Computed values

zinc silicate (Zn2SiO4) (No. 164) / GGA-PBEsol / formation energy: -1.96 eV/atom [expt.: Zn2SiO4 (R-3): formation enthalpy = -1643.1 kJ/mol (298 K)]
Cd2Ag3 (No. 71) / r²SCAN / formation energy: -0.06 eV/atom
TiAgCl6 (No. 2) / SevenNet-l3i5 (machine-learned potential) / formation energy: -1.10 eV/atom
In2HfO5 (No. 63) / r²SCAN / formation energy: -2.51 eV/atom
BaInGe (No. 156) / PET-OMAD-S (machine-learned potential) / formation energy: -0.50 eV/atom
Ag2CdZrTe4 (No. 121) / HSE06 / formation energy: -0.51 eV/atom
CdHgZn2Se4 (No. 160) / r²SCAN+D3(BJ)-ATM / formation energy: -0.63 eV/atom
MgCd2BeSSe3 (Pm) / PET-OMAD-S (machine-learned potential) / formation energy: -0.73 eV/atom
RhAl2In (I-4m2) / MACE-MPA-0 (machine-learned potential) / formation energy: -0.26 eV/atom
NbWTe4 (No. 10) / r²SCAN+rVV10 / formation energy: -0.21 eV/atom
sodium thioarsenate (Na3AsS4) (No. 31) / r²SCAN+D3(BJ)-ATM (remark: doubtful: it includes the strain energy of another functional's geometry) / formation energy: -0.93 eV/atom
CoNiB2 (No. 38) / r²SCAN / formation energy: -0.26 eV/atom
YPdAu4 (No. 216) / GGA-PBEsol / formation energy: -0.48 eV/atom
LaSeCl (No. 216) / RPA@r²SCAN / formation energy: -2.36 eV/atom
MgGePAs (R3m) / N12 / formation energy: -0.15 eV/atom
Y4Au3Li (No. 123) / PET-MAD-S 1.6 (machine-learned potential) / formation energy: -0.68 eV/atom
Ti2PtAl5 (No. 65) / MS2 (remark: doubtful: it includes the strain energy of another functional's geometry) / formation energy: -0.65 eV/atom
Ba2Y2O5 (No. 12) / r²SCAN / formation energy: -3.35 eV/atom
CaZn3S2Se2 (No. 38) / HSE06 / formation energy: -1.11 eV/atom
cesium niobate (CsNbO3) (No. 160) / vdW-DF2 / formation energy: -2.73 eV/atom
Zn6SeTe5 (No. 115) / r²SCAN / formation energy: -0.60 eV/atom
HfGaAl (No. 129) / MACE-MPA-0 (machine-learned potential) / formation energy: -0.41 eV/atom
WMo2Ta (No. 123) / SCAN (remark: doubtful: it includes the strain energy of another functional's geometry) / formation energy: -0.14 eV/atom
PdTl2Br6 (No. 225) / r²SCAN+SOC / formation energy: -0.75 eV/atom
TiNb2CN2 (No. 38) / PET-OMat-S (machine-learned potential) / formation energy: -0.92 eV/atom
Nb5Pd (No. 65) / MACE-MPA-0 (machine-learned potential) / formation energy: -0.11 eV/atom
dicopper antimonide (Cu2Sb) (No. 194) / GGA-PBEsol / formation energy: 0.15 eV/atom [expt.: Cu2Sb (P4/nmm): formation enthalpy = -2.74 kcal/mol (298 K)]
Sr2Hg2PAs (P-6m2) / r²SCAN / formation energy: -0.66 eV/atom
AuAlI4 (No. 82) / N12 / formation energy: -0.41 eV/atom
AgBTeSe (No. 24) / r²SCAN+rVV10 / formation energy: 0.02 eV/atom
YSc3Al4Ge4 (No. 8) / LDA (remark: doubtful: it includes the strain energy of another functional's geometry) / formation energy: -0.67 eV/atom
YLu3Sb2Te2 (No. 8) / SevenNet-0 (machine-learned potential) / formation energy: -1.19 eV/atom